DFT results

Within DFT-r2SCAN, D019 La3Al(0001) surface (film thickness 8.1 Å) is found to have an average distance from each atom to its closest neighbor of 3.264 Å, a separation of the film's two opposite outermost atomic planes of 5.423 Å and a shortest interatomic distance of 3.250 Å.

UCoP2(100) surface in P4/nmm (film thickness 3.7 Å) was studied in DFT-PBEsol, where its average distance from each atom to its closest neighbor equals 2.312 Å, its separation of the film's two opposite outermost atomic planes equals 2.907 Å and its shortest interatomic distance equals 2.162 Å.

Within DFT-HSE06, the (001) surface of KNO2 in P21/c (16.8 Å film) is found to have an average distance from each atom to its closest neighbor of 1.625 Å, a separation of the film's two opposite outermost atomic planes of 15.41 Å and a shortest interatomic distance of 1.235 Å.

Ti4C3Bi(11-20) surface in R-3m (film thickness 4.7 Å) was studied in DFT-r2SCAN, where its average distance from each atom to its closest neighbor equals 2.166 Å, its separation of the film's two opposite outermost atomic planes equals 4.043 Å and its shortest interatomic distance equals 1.915 Å.

A (110) film of Ta2S3 (around 11 angstroms thick, outermost tantalum swapped out for vanadium) was studied in DFT-PBEsol, where its average distance from each atom to its closest neighbor equals 2.353 Å, its geometric thickness (center to center of the outermost atoms) equals 10.33 Å and its nearest-neighbour distance from a substitution site to the rest of the slab equals 2.149 Å.

Within DFT-PBEsol, Nb2FeGa3(10-10) surface in P6_3/mmc (film thickness 13.1 Å) is found to have an average distance from each atom to its closest neighbor of 2.563 Å, a separation of the film's two opposite outermost atomic planes of 11.95 Å and a shortest interatomic distance of 2.437 Å.

Within DFT-r2SCAN, the (10-11) surface of Zr10Ga6N in P-31m (8.7 Å film) is found to have an average distance from each atom to its closest neighbor of 2.555 Å, a separation of the film's two opposite outermost atomic planes of 7.938 Å and a shortest interatomic distance of 2.139 Å.

Within DFT-r2SCAN, Pt5Ag(110) surface in P4/mmm (film thickness 5.9 Å) is found to have an average distance from each atom to its closest neighbor of 2.728 Å, a separation of the film's two opposite outermost atomic planes of 4.157 Å and a shortest interatomic distance of 2.673 Å.

Mo4Cr(110) surface in I4/m (film thickness 14.6 Å) was studied in DFT-r2SCAN, where its average distance from each atom to its closest neighbor equals 2.582 Å, its separation of the film's two opposite outermost atomic planes equals 13.19 Å and its shortest interatomic distance equals 2.394 Å.

SrZrPdTe3(010) surface in P2_1/m (film thickness 6.2 Å) was studied in DFT-r2SCAN, where its average distance from each atom to its closest neighbor equals 2.817 Å, its separation of the film's two opposite outermost atomic planes equals 5.592 Å and its shortest interatomic distance equals 2.638 Å.

Within rev-vdW-DF2, Ge2BiTaO6 in P1 is found to have an average distance from each atom to its closest neighbor of 2.033 Å and a mean separation ⟨d⟩ between tantalum and its 6 closest neighbors of 2.014 Å.

A (100) film of Tc2P3 (about 10 Å thick, with Sb for the outermost P) was studied in DFT-PBEsol, where its average distance from each atom to its closest neighbor equals 2.392 Å, its geometric thickness (center to center of the outermost atoms) equals 9.886 Å and its nearest-neighbour distance from a substitution site to the rest of the slab equals 2.729 Å.

A sheet of Cu2CrS4 in P-42m (3-layer-thick film) was studied in r2SCAN+rVV10, where its average distance from each atom to its closest neighbor equals 2.160 Å, its geometric thickness (center to center of the outermost atoms) equals 12.84 Å and its average interlayer spacing equals 5.138 Å.

The (110) surface of AlY in Pm-3m (10.1 Å film) was studied in DFT-PBEsol, where its average distance from each atom to its closest neighbor equals 3.065 Å, its separation of the film's two opposite outermost atomic planes equals 7.960 Å and its shortest interatomic distance equals 3.047 Å.

Within DFT-r2SCAN, Pd8AuSn2(001) surface in Immm (film thickness 17.9 Å) is found to have an average distance from each atom to its closest neighbor of 2.696 Å, a separation of the film's two opposite outermost atomic planes of 16.38 Å and a shortest interatomic distance of 2.621 Å.

Within DFT-r2SCAN, Cu4As(110) surface in I4/m (film thickness 4.1 Å) is found to have an average distance from each atom to its closest neighbor of 2.466 Å, a separation of the film's two opposite outermost atomic planes of 2.803 Å and a shortest interatomic distance of 2.441 Å.

The (10-10) surface of Cs2ScCoBr6 in P-3m1 (6.6 Å film) was studied in DFT-r2SCAN, where its average distance from each atom to its closest neighbor equals 2.846 Å, its separation of the film's two opposite outermost atomic planes equals 4.232 Å and its shortest interatomic distance equals 2.598 Å.

KBaHgSb(110) surface in F-43m (film thickness 14.4 Å) was studied in DFT-HSE06, where its average distance from each atom to its closest neighbor equals 3.524 Å, its separation of the film's two opposite outermost atomic planes equals 12.40 Å and its shortest interatomic distance equals 3.437 Å.

MnIr2Co(100) surface in I-4m2 (film thickness 7.3 Å) was studied in DFT-PBEsol (remark: doubtful), where its average distance from each atom to its closest neighbor equals 2.514 Å, its separation of the film's two opposite outermost atomic planes equals 5.610 Å and its shortest interatomic distance equals 2.452 Å.

Within DFT-PBEsol, Heusler HfNi2Al(110) surface (film thickness 6.4 Å) is found to have an average distance from each atom to its closest neighbor of 2.520 Å, a separation of the film's two opposite outermost atomic planes of 4.386 Å and a shortest interatomic distance of 2.469 Å.

Within DFT-PBEsol, DyNiIn2(001) surface in Cmcm (film thickness 3.7 Å) is found to have an average distance from each atom to its closest neighbor of 2.683 Å, a separation of the film's two opposite outermost atomic planes of 2.930 Å and a shortest interatomic distance of 2.664 Å.

Within DFT-r2SCAN, the (001) surface of RuZnO4 in P2/c (5.0 Å film) is found to have an average distance from each atom to its closest neighbor of 1.792 Å, a separation of the film's two opposite outermost atomic planes of 4.239 Å and a shortest interatomic distance of 1.748 Å.

A (100) film of Y2Ni2Sn (about 7 Å thick (on the ordered crystal's own axes), with Cu for the outermost Ni) was studied in DFT-PBEsol, where its average distance from each atom to its closest neighbor equals 2.626 Å, its geometric thickness (center to center of the outermost atoms) equals 5.960 Å and its nearest-neighbour distance from a substitution site to the rest of the slab equals 2.458 Å.

Within DFT-PBEsol, a (0001) film of Mn2Bi3 (around 9 angstroms thick, outermost manganese swapped out for titanium) (remark: doubtful: the pseudopotential, basis or grid may have caused an error) is found to have an average distance from each atom to its closest neighbor of 2.480 Å, a geometric thickness (center to center of the outermost atoms) of 7.214 Å and a nearest-neighbour distance from a substitution site to the rest of the slab of 1.944 Å.

Within DFT-PBEsol, a (0001) film of FeCo4 (~8 Å slab cut parallel to {111} of the cubic parent structure, with Ni occupying the outermost Co sites) is found to have an average distance from each atom to its closest neighbor of 2.302 Å, a geometric thickness (center to center of the outermost atoms) of 7.021 Å and a nearest-neighbour distance from a substitution site to the rest of the slab of 2.322 Å.

Within DFT-r2SCAN, Sr5AgO6(010) surface in C2/m (film thickness 15.8 Å) is found to have an average distance from each atom to its closest neighbor of 2.362 Å, a separation of the film's two opposite outermost atomic planes of 13.97 Å and a shortest interatomic distance of 2.163 Å.

Within DFT-HSE06, TlNiGaF6(11-20) surface in P312 (film thickness 10.4 Å) is found to have an average distance from each atom to its closest neighbor of 1.960 Å, a separation of the film's two opposite outermost atomic planes of 10.19 Å and a shortest interatomic distance of 1.772 Å.

The (100) surface of LaNi2SbN in Cmcm (3.8 Å film) was studied in DFT-r2SCAN, where its average distance from each atom to its closest neighbor equals 2.048 Å, its separation of the film's two opposite outermost atomic planes equals 2.435 Å and its shortest interatomic distance equals 1.823 Å.

Within HSE06+D3, a sheet of PbZnTe2 in R3m (2 layers) is found to have an average distance from each atom to its closest neighbor of 2.776 Å, a geometric thickness (center to center of the outermost atoms) of 13.80 Å and an average interlayer spacing of 8.641 Å.

A (110) film of VRu (around 13 angstroms thick, outermost ruthenium swapped out for platinum) was studied in DFT-PBEsol, where its average distance from each atom to its closest neighbor equals 2.546 Å, its geometric thickness (center to center of the outermost atoms) equals 11.33 Å and its nearest-neighbour distance from a substitution site to the rest of the slab equals 2.646 Å.

Within DFT-r2SCAN, W8Cr(110) surface in I4/mmm (film thickness 13.2 Å) is found to have an average distance from each atom to its closest neighbor of 2.654 Å, a separation of the film's two opposite outermost atomic planes of 10.94 Å and a shortest interatomic distance of 2.595 Å.

Within DFT-r2SCAN, TaGeSb(100) surface in P4/nmm (film thickness 11.1 Å) is found to have an average distance from each atom to its closest neighbor of 2.719 Å, a separation of the film's two opposite outermost atomic planes of 9.429 Å and a shortest interatomic distance of 2.561 Å.